Simulation summary

formula  space group  method  Hill shear modulus [GPa]  E_VRH [GPa]  C11 [GPa]  C12 [GPa]  C13 [GPa]  C33 [GPa]
BaPdAg2In4 intermetallic  R-3m, #166  PET-MAD-S 1.6 (machine-learned potential)  19.55  52.25  102.0  48.69  31.56  67.61